Computed values

Cu4RhZn5 (P4/mmm), (110) facet, 8.3 Å slab / MACE-MPA-0 (machine-learned potential) / γ_surf: 1.08 J/m^2
SSb4Sc5 (I4/mmm), (110) facet, 8.6 Å slab / SOGGA (remark: doubtful: it includes the strain energy of another functional's geometry) / γ_surf: 0.65 J/m^2
FeMn3Ni2 (P4/mmm), (110) facet, 4.0 Å slab / LDA+SOC (remark: doubtful: it includes the strain energy of another functional's geometry) / γ_surf: 2.70 J/m^2
Cr (Im-3m), (311) surface, 4.7 Å film / PBEsol (remark: doubtful) / γ_surf: 3.90 J/m^2 [measured: Cr (Im-3m): mean surface energy 2.3 J/m² (at the melting point)]
Br2Cl4Rb2Zr (I4/m), (101) facet, 17.9 Å slab / LDA (remark: doubtful: it includes the strain energy of another functional's geometry) / γ_surf: 0.14 J/m^2
InGaNSb (Pmn21), (100) surface, 5.7 Å film / r²SCAN+SOC / γ_surf: 0.50 J/m^2
AsBi2Te (R-3m), (10-10) facet, 7.8 Å slab / PBEsol / γ_surf: 0.42 J/m^2
BaCoLa2 (P-3m1), (11-20) facet, 4.1 Å slab / PBEsol / γ_surf: 0.78 J/m^2
ordered W0.25Mo0.75 (Fm-3m), (110) facet, 4.4 Å slab / r²SCAN / γ_surf: 3.01 J/m^2
Ag4Al (I4/m), (110) facet, 13.5 Å slab / r²SCAN / γ_surf: 1.16 J/m^2
BPtV (Cmcm), (001) facet, 10.2 Å slab / PBEsol / γ_surf: 3.16 J/m^2
CuPt-ordered GaP0.5As0.5, (11-20) facet, 5.9 Å slab / PBEsol / γ_surf: 0.81 J/m^2